DFT results

RuCoSi in P-62m / PBE (remark: doubtful: it includes the strain energy of another functional's geometry) / E_form -0.25 eV atom⁻¹
Nb2WMo2 in R-3m / r2SCAN (remark: doubtful: it includes the strain energy of another functional's geometry) / E_form -0.06 eV atom⁻¹
V2NbC3 in P-3m1 / RPBE / E_form -0.49 eV atom⁻¹
TiNi2AuZn2 in P4mm / optB88-vdW (remark: doubtful: it includes the strain energy of another functional's geometry) / E_form -0.30 eV atom⁻¹
CoPtNi2Si4 in Pm / r2SCAN+rVV10 / E_form -0.54 eV atom⁻¹
tetragonal SnF2 / LDA (remark: doubtful: it includes the strain energy of another functional's geometry) / E_form -2.40 eV atom⁻¹ [experimental value: SnF2 (monoclinic, C2/c): formation enthalpy = -649 kJ/mol]
Cu3NiAl4 in Im-3m / LDA (remark: doubtful: it includes the strain energy of another functional's geometry) / E_form -0.31 eV atom⁻¹
GeCSi6 in Pm / PBE (remark: doubtful: it includes the strain energy of another functional's geometry) / E_form 0.18 eV atom⁻¹
L11 PtCu in R-3m / PBE (remark: doubtful: it includes the strain energy of another functional's geometry) / E_form -0.14 eV atom⁻¹
MgCdCaO3 in C2/m / PBEsol / E_form -2.18 eV atom⁻¹
Ti3Pt3Ge2Si in P3m1 / PBEsol (remark: doubtful: it includes the strain energy of another functional's geometry) / E_form -0.89 eV atom⁻¹
1T-TiTe2 in P-3m1, 2D form, 1 layer / r2SCAN+D3(BJ)-ATM / E_form -0.75 eV atom⁻¹
La2B4O8BrCl in P1 / r2SCAN / E_form -2.96 eV atom⁻¹
Zn2GeSiN4 in Pc / PET-OMAD-S (machine-learned potential) / E_form -0.63 eV atom⁻¹
PtCuAl4 in P4/mmm / PBEsol / E_form -0.53 eV atom⁻¹
Bi2TiAlO6 in I4mm / PBEsol / E_form -2.14 eV atom⁻¹
ScInO3 in R3c / PW91 / E_form -2.61 eV atom⁻¹
Sc2GaAl3N6 in Cm / PBEsol / E_form -1.30 eV atom⁻¹
LuAlO3 in R3c / AM05 / E_form -3.30 eV atom⁻¹
Zn3Al2Si3N8 in Pm / SevenNet-l3i5 (machine-learned potential) / E_form -0.86 eV atom⁻¹
TaNb3N4 in C2 / PBEsol / E_form -1.35 eV atom⁻¹
Pt2LiAg3H4 in C2 / PBEsol / E_form -0.06 eV atom⁻¹
Li2SO in P6_3mc / PBE+D3(BJ) / E_form -1.23 eV atom⁻¹
BaSrHf2O6 in P4/mmm / PBE / E_form -3.31 eV atom⁻¹